Calculated properties

According to r²SCAN with HSE06 band edges, La replacing Ba (La<sub>Ba</sub>) in VBa<sub>2</sub>N<sub>3</sub> (Cmce) (8f (0, 0.14, 0.58), growth conditions giving the lowest defect formation energy) (remark: further charges may be stable) has a defect formation energy at the valence band maximum (q = +1) of -2.39 eV and a defect formation energy at the valence band maximum (q = 0) of -0.01 eV.